DFT results

When ZrBe$_{4}$N$_{4}$ [I4/m] is calculated with DFT (r2SCAN), the volume is 7.9 Å³/atom.

When W$_{3}$IrYO$_{12}$ [R$\bar{3}$] is calculated with DFT (r2SCAN), the calculated band gap is 2.61 eV.

When TaSc$_{2}$CuN$_{4}$ [C2/m] is calculated with DFT (r2SCAN), the volume is 12.2 Å³/atom.

We ran DFT (r2SCAN) on Sr$_{5}$GeP$_{2}$ [Pnma] and found that its E$_{f}$ is -0.99 eV atom⁻¹.

We ran DFT (r2SCAN) on Al$_{2}$ZnNaN$_{3}$ [C2/m] and found that its volume is 12.7 Å³/atom.

When ScGaO2 [P21/c] is calculated with DFT (r2SCAN), the magnetization M is 0.00 μB per atom.

We ran DFT (r2SCAN) on IrCu$_{2}$Sr$_{2}$O$_{5}$ [P$\bar{1}$] (remark: the magnetic order is undecided) and found that its magnetization M is 0.10 μB per atom.

When the cubic TaKO$_{3}$(210) surface is calculated with DFT-PBEsol, the γ$_{surf}$ is 1.13 J m-2.

We ran DFT (r2SCAN) on the Ga$_{4}$PdCr$_{6}$(001) surface [P4/mmm] and found that its γ$_{surf}$ is 1.18 J m-2.

When NbTi$_{3}$As$_{5}$ [Cm] is calculated with r2SCAN+rVV10, the magnetization M is 0.00 μB per atom.

We ran DFT (r2SCAN) on GaCuPt$_{2}$ [Pmmn] (remark: with spin-orbit coupling) and found that its decomposition energy ΔE$_{d}$ (compound minus competing phases) is 43 meV/atom.

When YSi$_{5}$ [I4/mmm] is calculated with DFT (r2SCAN), the volume is 18.3 Å³/atom.

When SnFe$_{2}$Mg$_{2}$Ge [P4mm] is calculated with DFT-PBEsol, the volumetric mass density is 5.78 g/cm3, the decomposition energy ΔE$_{d}$ (compound minus competing phases) is 101 meV/atom and the total density of states (TDOS) at E$_{F}$ is 0.30 per eV per atom.

When Zr$_{4}$C$_{3}$ [R$\bar{3}$m] is calculated with DFT (r2SCAN), the volume is 15.0 Å³/atom.

When the Co$_{8}$B(331) surface [Fm$\bar{3}$m] is calculated with DFT (r2SCAN), the γ$_{surf}$ is 2.35 J m-2.

When NiLu$_{3}$Gd$_{3}$Ca$_{4}$Ba$_{3}$Te$_{12}$ [R3] is calculated with DFT (r2SCAN), the volumetric mass density is 5.99 g/cm3, the decomposition energy ΔE$_{d}$ (compound minus competing phases) is 65 meV/atom and the cohesive energy is 4.38 eV atom⁻¹.